{"formula": "Hg2ZnSe3", "sg": "Cm", "xc": "HSE06", "volume [Å³ per atom]": 27}